Computed values

crystal  theory  remark  result
cubic HfO2(110)/cubic Gd2Sn2O7(110) junction  r²SCAN+rVV10  -  work of separation W_sep 1.90 J m⁻²; shortest film–substrate distance 1.96 Å; dipole potential step across the interface 0.181 eV
tetragonal Ba2SnO4(001)/tetragonal AgAlS2(101) junction  r²SCAN+rVV10  -  work of separation W_sep 0.939 J m⁻²; shortest film–substrate distance 1.71 Å; dipole potential step across the interface -2.71 eV
tetragonal YVO4(110)/orthorhombic Cu2HgSiS4(110) junction  r²SCAN+rVV10  -  work of separation W_sep 0.469 J m⁻²; shortest film–substrate distance 2.13 Å; dipole potential step across the interface 0.0141 eV
trigonal MgBe2N2(0001)/rhombohedral Bi2Te3(0001) junction  r²SCAN+rVV10  -  work of separation W_sep 0.329 J m⁻²; shortest film–substrate distance 3.00 Å; dipole potential step across the interface -0.0689 eV
hexagonal CuScO2(11-20)/tetragonal Bi2OS2(001) junction  r²SCAN+rVV10  -  work of separation W_sep 0.797 J m⁻²; shortest film–substrate distance 2.67 Å; dipole potential step across the interface -0.725 eV
tetragonal AgAlS2(101)/tetragonal SrHCl(001) junction  r²SCAN+rVV10  -  work of separation W_sep 0.257 J m⁻²; shortest film–substrate distance 2.32 Å; dipole potential step across the interface 0.931 eV
P41212 TeO2(101) on P4/nmm LaOF(001)  r²SCAN+rVV10  -  work of separation W_sep 0.846 J m⁻²; shortest film–substrate distance 2.16 Å; dipole potential step across the interface 0.222 eV
cubic TiN(100)/tetragonal LuPO4(110) junction  r²SCAN+rVV10  this method failed a lab check: work of separation  work of separation W_sep 0.797 J m⁻²
rhombohedral SrSn2As2(0001)/orthorhombic ZrO2(100) junction  r²SCAN+rVV10  this method failed a lab check: work of separation  work of separation W_sep 0.441 J m⁻²
tetragonal In(101)/cubic Pd(100) junction, lattice match 4  r²SCAN+rVV10  -  work of separation W_sep 3.57 J m⁻²; shortest film–substrate distance 2.63 Å; Φ(film) − Φ(substrate) -1.13 eV
I4/m Ti5Se4(110) on P4/nmm TaMoN(001)  r²SCAN+rVV10  -  work of separation W_sep 1.14 J m⁻²; shortest film–substrate distance 2.20 Å; Φ(film) − Φ(substrate) 0.911 eV
hexagonal NiSb(10-11)/tetragonal Pt2Si(100) junction  r²SCAN+rVV10  -  work of separation W_sep 2.62 J m⁻²; shortest film–substrate distance 2.49 Å; Φ(film) − Φ(substrate) -0.906 eV
tetragonal LaCuOSe(102)/cubic InP(110) junction  r²SCAN+rVV10  -  work of separation W_sep 0.807 J m⁻²; shortest film–substrate distance 2.22 Å; dipole potential step across the interface -0.933 eV
cubic NdHg(110)/rhombohedral RbErO2(10-14) junction  r²SCAN+rVV10  this method failed a lab check: work of separation  work of separation W_sep 0.997 J m⁻²
hexagonal SrPd5(10-10)/rhombohedral KNdS2(0001) junction, lattice match 3  r²SCAN+rVV10  this method failed a lab check: work of separation  work of separation W_sep 0.412 J m⁻²
cubic Pt(111)/hexagonal TaSi2(0001) junction  r²SCAN+rVV10  -  work of separation W_sep 5.31 J m⁻²; shortest film–substrate distance 2.33 Å; Φ(film) − Φ(substrate) 1.62 eV